Calculated properties

[DFT (r2SCAN)] amorphous In-Ga-Zn-O (In:Ga:Zn = 2:1:1), Ga atom (bonded to 4 O; 3.26 Å from the defect) at an O vacancy (charge 0; the missing O was bonded to 3 In and 1 Zn; nearest metals In at 1.8 Å, Zn at 2.1 Å, In at 2.3 Å, In at 2.3 Å and Ga at 3.3 Å) (remark: not checked against measurements; a learned potential made the glass; with the core hole its sign may differ): Ga 1s binding energy shift in the initial-state approximation, relative to the Ga mean in the pristine film = 0.14 eV, Ga 1s BE shift (initial state only, same atom, defective minus pristine) = 0.09 eV